Calculated properties

Task: estimate the r2SCAN result for Ca3Ce2N6Pa (C2/m, no. 12).
Answer: D(EF) with spin-orbit interaction 0.55 per eV per atom

Q: What does r2SCAN give for Rh5SnZn4 (P4/mmm, no. 123)?
A: The D(EF) with spin-orbit interaction is 0.30 per eV per atom.

Q: What does r2SCAN give for AuCa4Mg (C2/c, no. 15)?
A: The D(EF) with spin-orbit interaction is 0.84 per eV per atom.

Task: estimate the r2SCAN result for NiPd14Sb (Amm2, no. 38).
Answer: D(EF) with spin-orbit interaction 1.11 per eV per atom

Q: What does r2SCAN give for Li2Se4SnZr (P2/m, no. 10)?
A: The D(EF) with spin-orbit interaction is 0.11 per eV per atom.

Task: estimate the r2SCAN result for La2PdPt2Sn3Yb (Amm2, no. 38).
Answer: D(EF) with spin-orbit interaction 0.90 per eV per atom

Task: estimate the r2SCAN result for LaPd4Sn2Sr (P-6m2, no. 187).
Answer: D(EF) with spin-orbit interaction 0.54 per eV per atom

Task: estimate the r2SCAN result for CoHf3Te2Y3 (P-62m, no. 189).
Answer: D(EF) with spin-orbit interaction 0.79 per eV per atom

Task: estimate the r2SCAN result for Hf4TaN4 (I4/m).
Answer: D(EF) with spin-orbit interaction 0.27 per eV per atom and spin-orbit-corrected cohesive energy E_coh 7.27 eV per atom

Q: What does r2SCAN give for HfN6Ta3 (P2_1/m, no. 11)?
A: The D(EF) with spin-orbit interaction is 0.21 per eV per atom and the spin-orbit-corrected cohesive energy E_coh is 7.10 eV per atom.

Q: What does r2SCAN give for AuIn2Zr3 (P4/mmm, no. 123)?
A: The D(EF) with spin-orbit interaction is 0.67 per eV per atom.

Task: estimate the r2SCAN result for Ti2TaFe3 (P4/mmm).
Answer: D(EF) with spin-orbit interaction 0.48 per eV per atom and spin-orbit-corrected cohesive energy E_coh 5.26 eV per atom

Q: What does r2SCAN give for Co2Ir5Ru2 (P-1, no. 2)?
A: The D(EF) with spin-orbit interaction is 1.06 per eV per atom and the spin-orbit-corrected cohesive energy E_coh is 5.90 eV per atom.

Q: What does r2SCAN give for Au2ScSr (Fm-3m, no. 225)?
A: The D(EF) with spin-orbit interaction is 0.79 per eV per atom.

Q: What does r²SCAN+rVV10 give for Cs2KNp2S7 (I4/mmm, no. 139)?
A: The D(EF) with spin-orbit interaction is 0.25 per eV per atom.

Q: What does r2SCAN give for Hf2NSn MAX phase?
A: The D(EF) with spin-orbit interaction is 0.37 per eV per atom.